| Formula | Space group | Case | Theory | Remark | Energy of formation [eV] |
|---|---|---|---|---|---|
| ordered Sn0.2Si0.8C | Cm, monoclinic | neutral tin self-interstitial (Sn_i), 30 atoms per supercell, pure elements as reference | PBEsol | - | 11.66 |
| Al2CuIr | Cmme, orthorhombic | neutral aluminum-on-iridium antisite (Al_Ir), 32 atoms per supercell, pure elements as reference | vdW-DF-cx | doubtful: it includes the strain energy of another functional's geometry | 4.36 |
| Ag3Hf | P4/nmm, tetragonal | neutral hydrogen interstitial (H_i), Hf-rich environment, 32 atoms per supercell | MACE-MPA-0 (machine-learned potential) | - | -0.25 |
| InCa3N3 | P63/m, hexagonal | neutral hydrogen interstitial (H_i), 28 atoms per supercell, pure elements as reference | MACE-MPA-0 (machine-learned potential) | - | -0.73 |
| SnPb3Se2Te2 | P4mm, tetragonal | neutral tin-on-lead antisite (Sn_Pb) (site 2 of 3), 32 atoms per supercell, pure elements as reference | rVV10 | - | 0.24 |
| AlPtU | P-62m, hexagonal | neutral platinum-site vacancy (V_Pt) (next to 3 Al and 6 U), 27 atoms per supercell, pure elements as reference | PBEsol | - | 2.52 |
| Y6As3TeS2 | C2/m, monoclinic | neutral sulfur-site vacancy (V_S), 36 atoms per supercell, pure elements as reference | r2SCAN | - | 4.94 |
| Zn2Au10Sr | P-1, triclinic | neutral gold self-interstitial (Au_i), 26 atoms per supercell, pure elements as reference | PET-OMAD-S (machine-learned potential) | - | 1.81 |
| Nb2Rh9Zn | P4/mmm | neutral Zn-on-Nb antisite, 48-atom cell, from the pure elements | HSE06 | doubtful: it includes the strain energy of another functional's geometry | 2.18 |
| CrKS2 | R3m, rhombohedral | neutral oxygen interstitial (O_i), 28 atoms per supercell, pure elements as reference | r2SCAN+rVV10 | - | -1.13 |
| Al6GaAs6Sb | Cm, monoclinic | neutral hydrogen interstitial (H_i), 42 atoms per supercell, pure elements as reference | rev-vdW-DF2 | doubtful: it includes the strain energy of another functional's geometry | 1.48 |
| alpha-SrGeP2O8 | - | neutral hydrogen interstitial (H_i), 48 atoms per supercell, pure elements as reference | MS-B86bl | doubtful: it includes the strain energy of another functional's geometry | 2.38 |
| GaNiFeNb | I-4m2, tetragonal | neutral nickel-site vacancy (V_Ni), 32 atoms per supercell, pure elements as reference | PBEsol | - | 1.25 |
| ZnAg2BaF8 | P-1, triclinic | neutral fluorine self-interstitial (F_i), 36 atoms per supercell, pure elements as reference | r2SCAN+rVV10 | doubtful: it includes the strain energy of another functional's geometry | -1.51 |
| Ca6Zn5Ga | Cmmm | neutral Ca vacancy (next to 1 Ga and 7 Zn), 36-atom cell, from the pure elements | MACE-MPA-0 (machine-learned potential) | - | 1.67 |
| Pt3Zr2S5Se5 | P3m1, trigonal | neutral zirconium-site vacancy (V_Zr) (next to 6 S), 45 atoms per supercell, pure elements as reference | PET-MAD-S 1.6+D3(BJ) (machine-learned potential) | - | 9.18 |
| Zn2Cd5Se3Te4 | P1, triclinic | neutral fluorine interstitial (F_i), 28 atoms per supercell, pure elements as reference | PET-MAD-S 1.6 (machine-learned potential) | - | -2.40 |
| SrNiGe2 | R-3m | neutral Ge-on-Ni antisite, 32-atom cell, from the pure elements | PBEsol | - | 1.26 |
| Ir2TiWO8 | Cmm2, orthorhombic | neutral iridium-site vacancy (V_Ir) (site 2 of 2), 24 atoms per supercell, pure elements as reference | LAK | doubtful: it includes the strain energy of another functional's geometry | 0.89 |
| ordered Cd0.75Zn0.25Se | P-43m, cubic | neutral zinc-on-cadmium antisite (Zn_Cd), 32 atoms per supercell, pure elements as reference | PBEsol | - | -0.15 |
| Sn3Ge3Si | P1, triclinic | neutral silicon-site vacancy (V_Si) (site 1 of 2), 42 atoms per supercell, pure elements as reference | PET-MAD-S 1.6 (machine-learned potential) | - | 1.67 |
| Sn2Ti6O | Fm-3m, cubic | neutral oxygen-site vacancy (V_O), 36 atoms per supercell, pure elements as reference | r2SCAN+D3(BJ)-ATM | - | 5.23 |
| Ga7PAs2Sb4 | Imm2, orthorhombic | neutral antimony-site vacancy (V_Sb) (site 1 of 4), 28 atoms per supercell, pure elements as reference | PBEsol+D3(BJ) | doubtful: it includes the strain energy of another functional's geometry | 2.86 |
| Pb3Zn2S2Te3 | Cm | neutral Te vacancy (site 2 of 3), 30-atom cell, from the pure elements | vdW-DF-cx | doubtful: it includes the strain energy of another functional's geometry | 1.58 |
| Zn2CdMg2Se5 | I-4m2, tetragonal | neutral magnesium-site vacancy (V_Mg), 30 atoms per supercell, pure elements as reference | HSE06 | doubtful: it includes the strain energy of another functional's geometry | 5.82 |
| Zn3Ti2Hf | P4/mmm, tetragonal | neutral hafnium-on-titanium antisite (Hf_Ti), 24 atoms per supercell, pure elements as reference | r2SCAN | - | 0.08 |
| La3Pt2Cu2Ge4 | Immm | neutral La interstitial, 33-atom cell, from the pure elements | PBEsol | - | 2.43 |
| IrCr4Mo | F-43m, cubic | neutral molybdenum-on-iridium antisite (Mo_Ir), 24 atoms per supercell, pure elements as reference | PBEsol | - | 0.88 |
| TiZrSe3Te | Pm, monoclinic | neutral selenium-site vacancy (V_Se) (site 3 of 6), 24 atoms per supercell, pure elements as reference | rVV10 | - | 3.15 |
| Sr3Rh8B6 | Fmmm | neutral Rh vacancy (site 1 of 3), 34-atom cell, from the pure elements | r2SCAN | - | 3.38 |
| Cu5PdBaP2 | P4/mmm, tetragonal | neutral phosphorus-on-palladium antisite (P_Pd), 36 atoms per supercell, pure elements as reference | PBEsol | - | -0.46 |
| MoWGe2Si2 | P4/mmm, tetragonal | neutral silicon-on-molybdenum antisite (Si_Mo), 24 atoms per supercell, pure elements as reference | PBEsol | - | 4.44 |